Computed values

MGGAC predicts that Sc2Si4O11 [P-1] (6 GPa) has a reciprocal of the direction-averaged inverse hole effective mass of 2.540 m_0.
r2SCAN meta-GGA predicts that CdCs4As2 [R-3m] has a reciprocal of the direction-averaged inverse hole effective mass of 1.342 m_0, a Hill-averaged shear modulus GH of 5.16 GPa, a Young's modulus E in the Hill approximation of 13.60 GPa, a C11 of 20.72 GPa and a C12 of 8.88 GPa.
TM predicts that HgCd2MgS4 [P3m1] has a reciprocal of the direction-averaged inverse hole effective mass of 0.382 m_0.
r²SCAN+rVV10 predicts that C4H5NO3 [P212121] (remark: doubtful) has a reciprocal of the direction-averaged inverse hole effective mass of 6.346 m_0.
DFT-LDA predicts that CCl3F3Si [C2/m] (remark: doubtful) has a reciprocal of the direction-averaged inverse hole effective mass of 2.926 m_0.
DFT (PBEsol) gives K3Rb3H4F2 [C2] a reciprocal of the direction-averaged inverse hole effective mass of 1.375 m_0, a Hill-averaged shear modulus GH of 11.62 GPa, a Young's modulus E in the Hill approximation of 28.49 GPa, an isotropic Poisson ratio (VRH) of 0.226 and a longitudinal wave velocity of the polycrystalline aggregate of 3.589 km s⁻¹.
optB86b-vdW gives MoW3S8 [Imm2] a reciprocal of the direction-averaged inverse hole effective mass of 0.731 m_0.
HSE06 hybrid DFT gives BaKSb [F-43m] (remark: doubtful) a reciprocal of the direction-averaged inverse hole effective mass of 1.105 m_0.
r²SCAN+D3(BJ) predicts that NaNbS2 [P-6m2] (-1% biaxial strain in the (0001) plane) has a reciprocal of the direction-averaged inverse hole effective mass of 0.669 m_0, a strain energy Es of 2.431 meV per atom and an average in-plane stress (tensile positive) of -2.246 GPa.
SCAN gives NaLiH2S2 [Pm] (remark: doubtful) a reciprocal of the direction-averaged inverse hole effective mass of 1.055 m_0.
DFT (PBEsol) predicts that scandium sesquioxide [C2/m] ([001]–[010] shear strain: +1.2%) has a reciprocal of the direction-averaged inverse hole effective mass of 2.508 m_0, a strain energy Es of 0.360 meV per atom and a shear stress of 0.794 GPa.
rev-vdW-DF2 predicts that CdClI [C2/m] has a reciprocal of the direction-averaged inverse hole effective mass of 0.842 m_0.